First-principles data

* monoclinic (P21/c) ZrO2 with Pr on 12.5% of the cation sites and compensating vacancies on 3.12% of the O sites, stress-free, one quasi-random Zr28Pr4O62 cell: r2SCAN+rVV10 mean static permittivity (at fixed strain) 20.3, lowest principal static permittivity (at fixed strain) 17.3, middle principal static permittivity (at fixed strain) 21.0, highest principal static permittivity (at fixed strain) 22.6
* Y,Si-codoped m-ZrO₂ (P21/c), 12.5% Y and 6.25% Si per cation site, compensating V_O on 3.12% of O sites, stress-free, one quasi-random Zr26Y4Si2O62 cell: DFT-r2SCAN (remark: the monoclinic phase is strongly distorted) mean static permittivity (at fixed strain) 18.8, lowest principal static permittivity (at fixed strain) 16.5, middle principal static permittivity (at fixed strain) 18.6, highest principal static permittivity (at fixed strain) 21.2
* S-substituted tetragonal HfO₂ (P42/nmc) with S on 3.12% of the anion sites, stress-free, Hf32O62S2 cell: r2SCAN+rVV10 (remark: this method missed its lab check; the tetragonal cell is distorted, and is tetragonal only on average) mean static permittivity (at fixed strain) 28.5, lowest principal static permittivity (at fixed strain) 23.2, middle principal static permittivity (at fixed strain) 28.9, highest principal static permittivity (at fixed strain) 33.6
* polar orthorhombic (space group No. 29) Hf₀.₅Zr₀.₅O₂ co-substituted with La (6.25% of cation sites) and Y (6.25% of cation sites) plus compensating O-site vacancies (3.12% of O sites), stress-free, one quasi-random Hf14Zr14La2Y2O62 cell: DFT-PBEsol mean static permittivity (at fixed strain) 25.7, static permittivity along the long axis a (at fixed strain) 22.5, static permittivity along b (at fixed strain) 26.8, static permittivity along the polar axis c (at fixed strain) 27.8
* (111) rs-MgO/rs-ZnO SL, 2 and 1 cation planes in turn, stress-free, space group P-3m1, pseudocubic axes a ≤ b ≤ c, single domain at 0 K and fixed strain: DFT (LDA) (remark: not checked against measurements; r2SCAN+rVV10 misses the rise in permittivity seen in real (Be,Mg)O films) mean static permittivity 13.2, static permittivity normal to the layers 11.9, static permittivity along a 13.2, static permittivity along b 13.2, static permittivity along c 13.2
* (111) rs-SrO/rs-BaO SL, 2 and 2 cation planes in turn, stress-free, space group R-3m, pseudocubic axes a ≤ b ≤ c, single domain at 0 K and fixed strain: DFT-PBEsol (remark: not checked against measurements) mean static permittivity 39.1, static permittivity normal to the layers 35.6, static permittivity along a 39.1, static permittivity along b 39.1, static permittivity along c 39.1
* Ca-W co-doped m-HfO₂ (P21/c), 3.12 cat% Ca and 3.12 cat% W, stress-free, one quasi-random Hf30CaWO64 cell: r2SCAN+rVV10 mean static permittivity (at fixed strain) 17.9, lowest principal static permittivity (at fixed strain) 14.5, middle principal static permittivity (at fixed strain) 18.7, highest principal static permittivity (at fixed strain) 20.4
* monoclinic (P21/c) Hf0.25Zr0.75O2 with Y on 6.25% of the cation sites and compensating vacancies on 1.56% of the O sites, stress-free, one quasi-random Zr23Hf7Y2O63 cell: DFT-HSE06 mean static permittivity (at fixed strain) 18.4, lowest principal static permittivity (at fixed strain) 16.0, middle principal static permittivity (at fixed strain) 18.9, highest principal static permittivity (at fixed strain) 20.4
* Gd-doped m-Hf₀.₂₅Zr₀.₇₅O₂ (P21/c), 6.25 cat% Gd, with 1.56% compensating O vacancies, stress-free, one quasi-random Zr23Hf7Gd2O63 cell: DFT (LDA) mean static permittivity (at fixed strain) 18.7, lowest principal static permittivity (at fixed strain) 15.7, middle principal static permittivity (at fixed strain) 19.2, highest principal static permittivity (at fixed strain) 21.0
* Al-doped m-ZrO₂ (P21/c), 12.5 cat% Al, with 3.12% compensating O vacancies, clamped to the polar phase's (001) plane at 0% biaxial strain, in its own lowest orientation, one quasi-random Zr28Al4O62 cell: DFT-PBEsol (remark: not checked against measurements) mean static permittivity (at fixed strain) 20.0, static permittivity normal to the film (at fixed strain, with its long axis along the film's normal and its twofold axis in the film's plane) 17.1, mean optical permittivity 5.08, lowest principal static permittivity (at fixed strain) 17.1, middle principal static permittivity (at fixed strain) 21.2, highest principal static permittivity (at fixed strain) 21.7
* HfO₂ (polar orthorhombic, No. 29) doped with Sr and W on 3.12% and 3.12% of the cation sites respectively, stress-free, one quasi-random Hf30SrWO64 cell: DFT-r2SCAN mean static permittivity (at fixed strain) 23.1, static permittivity along the long axis a (at fixed strain) 20.1, static permittivity along b (at fixed strain) 25.2, static permittivity along the polar axis c (at fixed strain) 23.9
* monoclinic (P21/c) Hf0.75Zr0.25O2 with Ti on 6.25% of the cation sites, stress-free, one quasi-random Hf23Zr7Ti2O64 cell: DFT-HSE06 mean static permittivity (at fixed strain) 18.9, lowest principal static permittivity (at fixed strain) 15.5, middle principal static permittivity (at fixed strain) 19.4, highest principal static permittivity (at fixed strain) 21.8
* ZrO₂ (polar orthorhombic, No. 29) doped with Sr and W on 6.25% and 6.25% of the cation sites respectively, stress-free, one quasi-random Zr28Sr2W2O64 cell: DFT (LDA) mean static permittivity (at fixed strain) 27.0, static permittivity along the long axis a (at fixed strain) 22.7, static permittivity along b (at fixed strain) 29.5, static permittivity along the polar axis c (at fixed strain) 28.9
* monoclinic (P21/c) ZrO2 with Ca on 6.25% of the cation sites and Ta on 12.5% of the cation sites, stress-free, one quasi-random Zr26Ta4Ca2O64 cell: DFT-r2SCAN mean static permittivity (at fixed strain) 20.8, lowest principal static permittivity (at fixed strain) 16.8, middle principal static permittivity (at fixed strain) 21.7, highest principal static permittivity (at fixed strain) 23.8
* monoclinic (P21/c) HfO2 with Al on 6.25% of the cation sites and Mo on 3.12% of the cation sites, stress-free, one quasi-random Hf29Al2MoO64 cell: r2SCAN+rVV10 mean static permittivity (at fixed strain) 18.0, lowest principal static permittivity (at fixed strain) 14.7, middle principal static permittivity (at fixed strain) 18.7, highest principal static permittivity (at fixed strain) 20.7
* tetragonal (P42/nmc) phase of HfO₂ with cation-site Y on 3.12% of cation sites and anion-site F on 1.56% of anion sites, stress-free, one quasi-random Hf31YO63F cell: r2SCAN+rVV10 (remark: this method missed its lab check; linear only in small fields; functionals disagree widely) mean static permittivity (at fixed strain) 134.0, lowest principal static permittivity (at fixed strain) 17.4, middle principal static permittivity (at fixed strain) 116.0, highest principal static permittivity (at fixed strain) 268.6
* polar orthorhombic (Pca21) ZrO2 with Sr on 6.25% of the cation sites and Ta on 12.5% of the cation sites, stress-free, one quasi-random Zr26Ta4Sr2O64 cell: DFT-r2SCAN mean static permittivity (at fixed strain) 30.3, static permittivity along the long axis a (at fixed strain) 22.8, static permittivity along b (at fixed strain) 34.4, static permittivity along the polar axis c (at fixed strain) 33.6
* polar orthorhombic (Pca21) ZrO2 with Sc on 3.12% of the cation sites and H on 1.56% of the anion sites, stress-free, one quasi-random Zr31ScO63H cell: DFT-HSE06 mean static permittivity (at fixed strain) 24.4, static permittivity along the long axis a (at fixed strain) 20.7, static permittivity along b (at fixed strain) 26.1, static permittivity along the polar axis c (at fixed strain) 26.4
* Si-Ce co-doped m-Hf₀.₅Zr₀.₅O₂ (P21/c), 3.12 cat% Si and 3.12 cat% Ce, stress-free, one quasi-random Hf15Zr15SiCeO64 cell: DFT-PBEsol mean static permittivity (at fixed strain) 19.3, lowest principal static permittivity (at fixed strain) 16.4, middle principal static permittivity (at fixed strain) 19.7, highest principal static permittivity (at fixed strain) 22.0
* monoclinic (P21/c) ZrO2 with Mg on 3.12% of the cation sites, compensating vacancies on 1.56% of the O sites and uncompensated vacancies on 3.12% of the O sites, stress-free, one quasi-random Zr31MgO61 cell: DFT-PBEsol (remark: not checked against measurements) mean static permittivity (at fixed strain) 20.8, mean optical permittivity 6.03, lowest principal static permittivity (at fixed strain) 17.4, middle principal static permittivity (at fixed strain) 21.8, highest principal static permittivity (at fixed strain) 23.1